First-principles data

Calculations on RbRuBrCl6 (P1, #1) with r²SCAN+rVV10 shifted to the HSE06 gap yield a refractive index at long wavelengths of 2.14, an electronic permittivity of 4.59, a refractive index at 589 nm of 2.29, a birefringence at long wavelengths of 0.567, a birefringence at 589 nm of 0.646 and an onset of direct absorption at 1 per μm of 1.72 eV.
With r²SCAN+rVV10 shifted to the HSE06 gap, we obtain for CsTl4Cl5 (Immm, #71) a refractive index at long wavelengths of 1.97, an electronic permittivity of 3.88, a refractive index at 589 nm of 2.04, a birefringence at long wavelengths of 0.010, a birefringence at 589 nm of 0.009 and a Abbe number of 18.
With r²SCAN+rVV10 shifted to the HSE06 gap, we obtain for Cs2Ti2S9 (R3, #146) a refractive index at long wavelengths of 2.35, an electronic permittivity of 5.54, a refractive index at 589 nm of 2.53, a birefringence at long wavelengths of 0.268, a birefringence at 589 nm of 0.503 and an onset of direct absorption at 1 per μm of 2.02 eV.
Calculations on CsRb3Mg2Sn2 (Pm, #6) with r²SCAN shifted to the HSE06 gap yield a refractive index at long wavelengths of 3.21, an electronic permittivity of 10.3, a refractive index at 589 nm of 3.35, a birefringence at long wavelengths of 0.602, a birefringence at 589 nm of 1.537 and an onset of direct absorption at 1 per μm of 0.88 eV.
Calculations on KCe(CO3)2 (C2/c, #15) with r²SCAN+U shifted to the HSE06 gap yield a refractive index at long wavelengths of 1.61, an electronic permittivity of 2.58, a refractive index at 589 nm of 1.62, a birefringence at long wavelengths of 0.114, a birefringence at 589 nm of 0.119 and a Abbe number of 66.
Calculations on Ti15VO24 (P1, #1) with r²SCAN+U shifted to the HSE06 gap yield a refractive index at long wavelengths of 2.57, an electronic permittivity of 6.61, a refractive index at 589 nm of 3.20, a birefringence at long wavelengths of 0.137, a birefringence at 589 nm of 0.601 and an onset of direct absorption at 1 per μm of 1.70 eV.
Calculations on C14H4N4O2S2 (P2_1/c, #14) with r²SCAN+rVV10 shifted to the HSE06 gap yield a refractive index at long wavelengths of 2.17, an electronic permittivity of 4.71, a refractive index at 589 nm of 2.45, a birefringence at long wavelengths of 0.720, a birefringence at 589 nm of 0.963 and an onset of direct absorption at 1 per μm of 2.62 eV.
Calculations on Fr4K2BiSb (P-6m2, #187) with r²SCAN+rVV10 shifted to the HSE06 gap yield a refractive index at long wavelengths of 2.84, an electronic permittivity of 8.07, a refractive index at 589 nm of 1.53, a birefringence at long wavelengths of 0.169, a birefringence at 589 nm of 0.853 and an onset of direct absorption at 1 per μm of 0.66 eV.
Calculations on Rb2KBiBr6 (P21/c) with r²SCAN shifted to the HSE06 gap + spin-orbit coupling yield a refractive index at long wavelengths of 1.90, an electronic permittivity of 3.59, a refractive index at 589 nm of 1.99, a birefringence at long wavelengths of 0.013, a birefringence at 589 nm of 0.013 and a Abbe number of 11.
With r²SCAN shifted to the HSE06 gap, we obtain for RbSi (P-43n) a refractive index at long wavelengths of 2.55, an electronic permittivity of 6.49, a refractive index at 589 nm of 3.11, an onset of direct absorption at 1 per μm of 1.93 eV, a theoretical onset above band gap of 0.01 eV and an onset of direct absorption at 10 per μm of 2.45 eV.
With r²SCAN+rVV10 shifted to the HSE06 gap, we obtain for Rb2CeBiSe4 (P2/m, #10) a refractive index at long wavelengths of 2.32, an electronic permittivity of 5.36, a refractive index at 589 nm of 2.43, a birefringence at long wavelengths of 0.170, a birefringence at 589 nm of 0.212 and an onset of direct absorption at 1 per μm of 4.09 eV.
With r²SCAN+rVV10 shifted to the HSE06 gap, we obtain for Fr2YInI6 (Fm-3m) a refractive index at long wavelengths of 2.04, an electronic permittivity of 4.14, a refractive index at 589 nm of 2.15, a Abbe number of 11, an onset of direct absorption at 1 per μm of 3.14 eV and a theoretical onset above band gap of 0.19 eV.
With r²SCAN shifted to the HSE06 gap, we obtain for Eu2BrClF2 (P4mm, #99) a refractive index at long wavelengths of 1.81, an electronic permittivity of 3.27, a refractive index at 589 nm of 1.85, a birefringence at long wavelengths of 0.042, a birefringence at 589 nm of 0.051 and a Abbe number of 26.
With r²SCAN+rVV10 shifted to the HSE06 gap, we obtain for monoclinic ZnCl2 a refractive index at long wavelengths of 1.76, an electronic permittivity of 3.09, a refractive index at 589 nm of 1.78, a birefringence at long wavelengths of 0.007, a birefringence at 589 nm of 0.008 and a Abbe number of 43. In the lab, ZnCl2 (uniaxial) shows a refractive index of 1.687 (at 589 nm, single value).
With r²SCAN shifted to the HSE06 gap, we obtain for Ag2Mg3(AsO4)3 (C2/c, #15) a refractive index at long wavelengths of 1.86, an electronic permittivity of 3.45, a refractive index at 589 nm of 1.94, a birefringence at long wavelengths of 0.171, a birefringence at 589 nm of 0.244 and an onset of direct absorption at 1 per μm of 2.25 eV.
Calculations on Sc2(SO3)3 (P6_3/m, #176) with r²SCAN shifted to the HSE06 gap yield a refractive index at long wavelengths of 1.71, an electronic permittivity of 2.93, a refractive index at 589 nm of 1.74, a birefringence at long wavelengths of 0.077, a birefringence at 589 nm of 0.080 and a Abbe number of 40.